According to DFT (LDA), a neutral Se interstitial in antifluorite K2Se in Fm-3m (24-atom cell, Se-rich) has a defect formation energy of 0.56 eV.

According to DFT-r2SCAN, Va_La^× in LaRu2As2 in I4/mmm, #139 (25-atom cell, from the pure elements) has a defect formation energy of 3.54 eV.

At the DFT-PBE level, Mo_Pt^× (site 2 of 4) in TaMoPt4Si6 in Pm, #6 (24-atom cell, from the pure elements) shows a defect formation energy of 2.10 eV.

According to WC, F_i^× in tetragonal rutile SnO2 (24-atom cell, O-rich) (remark: doubtful: it includes the strain energy of another functional's geometry) has a defect formation energy of 1.16 eV.

At the PW91 level, Va_F^× (site 3 of 3) in Mg3FeF8 in Cmmm, #65 (24-atom cell, from the pure elements) (remark: doubtful: it includes the strain energy of another functional's geometry) shows a defect formation energy of 5.73 eV.

According to DFT (LDA), Va_Tl^× (next to 3 P and 1 Sb) in Tl3Al3P3SbAs2 in P31m, #157 (36-atom cell, from the pure elements) (remark: doubtful: it includes the strain energy of another functional's geometry) has a defect formation energy of 3.06 eV.

At the MACE-MPA-0 (machine-learned potential) level, Au_Ag^× in AuAgIn in F-43m, #216 (24-atom cell, from the pure elements) shows a defect formation energy of -0.09 eV.

According to DFT-r2SCAN, H_i^× in ScAl2GaO6 in R3, #146 (40-atom cell, from the pure elements) has a defect formation energy of 3.60 eV.

According to DFT-PBE, a neutral H interstitial in CuAu-ordered Ga2PAs in P-4m2 (under +1% of biaxial strain in the (001) plane, 32-atom cell, from the pure elements) has a defect formation energy of 1.66 eV.

At the rSCAN level, Va_O^× (site 1 of 4) in HfZrTi2O8 in P2, #3 (24-atom cell, from the pure elements) (remark: doubtful: it includes the strain energy of another functional's geometry) shows a defect formation energy of 6.30 eV.

According to DFT-PBEsol, a neutral P-on-Tl antisite in TlAuP2 in R3m (28-atom cell, from the pure elements) has a defect formation energy of -1.62 eV.

According to MACE-MPA-0 (machine-learned potential), Va_P^× in InGaP2 in R-3m, #166 (28-atom cell, from the pure elements) has a defect formation energy of -0.21 eV.

According to DFT-PBE, Sb_Al^× (site 1 of 4) in GaAl4As3Sb2 in Cm, #8 (30-atom cell, from the pure elements) (remark: doubtful) has a defect formation energy of 2.08 eV.

At the DFT-PBEsol level, a neutral F interstitial in CdHgSe2 in P-4m2 (32-atom cell, from the pure elements) shows a defect formation energy of -1.52 eV.

At the DFT-PBEsol level, Ir_i^× in IrSi2 in Fm-3m, #225 (48-atom cell, Si-rich) shows a defect formation energy of 1.54 eV.

At the DFT-PBE level, Ga_As^× in Ga2NAs in P3m1, #156 (36-atom cell, from the pure elements) (remark: doubtful: it includes the strain energy of another functional's geometry) shows a defect formation energy of 0.69 eV.

At the DFT-PBEsol level, Va_Si^× (site 8 of 9) in Si9C in R3m, #160 (40-atom cell, C-rich) shows a defect formation energy of 2.91 eV.

At the PET-OMat-S (machine-learned potential) level, Se_i^× in PbSnSSe in R3m, #160 (28-atom cell, from the pure elements) shows a defect formation energy of 1.57 eV.

At the DFT-r2SCAN level, Ge_Si^× (site 1 of 5) in SiGe in P1, #1 (30-atom cell, Ge-rich) shows a defect formation energy of 0.04 eV.

At the DFT-PBEsol level, Va_Ni^× (next to 6 Al, 2 Co, 4 Ni and 2 Ti) in TiCoNi2Al2 in Amm2, #38 (24-atom cell, from the pure elements) shows a defect formation energy of 1.30 eV.

At the RPBE level, Va_W^× in NbWO4 in Cmmm, #65 (24-atom cell, from the pure elements) (remark: doubtful: it includes the strain energy of another functional's geometry) shows a defect formation energy of 0.17 eV.

According to DFT-r2SCAN, a neutral Al vacancy (site 4 of 4) in InAl2N3 in P3m1 (48-atom cell, from the pure elements) has a defect formation energy of 8.28 eV.

At the DFT (LDA) level, a neutral Al vacancy (next to 11 Al and 1 Ga) in GaAl7 in Cmmm (32-atom cell, Ga-rich) (remark: doubtful: it includes the strain energy of another functional's geometry) shows a defect formation energy of 0.76 eV.

At the MACE-MPA-0 (machine-learned potential) level, Va_N^× (next to 3 Hf and 3 Zr) in HfZr2N3 in P2_1/m, #11 (24-atom cell, from the pure elements) shows a defect formation energy of 3.18 eV.